r²SCAN predicts that orthorhombic CoGaGe in Pnma has an occupation n_3d per Co atom of 8.0, a mean energy of the filled cobalt 3d states measured from the Fermi level of -1.94 eV, an occupation n_4s per Ga atom of 1.1, a mean energy of the filled gallium 4s states measured from the Fermi level of -7.12 eV, an occupation n_4p per Ga atom of 2.1 and a mean energy of the filled gallium 4p states measured from the Fermi level of -4.66 eV.

r²SCAN predicts that monoclinic Th2Te3O11 in P21/c has an occupation n_6d per Th atom of 1.3, a normalized first moment of the occupied Th 6d projected density of states about the VBM of -3.44 eV, an occupation n_5f per Th atom of 0.6, a normalized first moment of the occupied Th 5f projected density of states about the VBM of -2.26 eV, an occupation n_5s per Te atom of 1.2 and a normalized first moment of the occupied Te 5s projected density of states about the VBM of -8.50 eV.